Simulation summary

[DFT-LDA] WHfS2Te2 in P-6m2: density of states N(E) averaged over approximately E_F ± 0.2 eV = 0.458 states/eV per atom
[SCAN] Cs2TlGaCl6 in Fm-3m: calculated E_g = 2.6 eV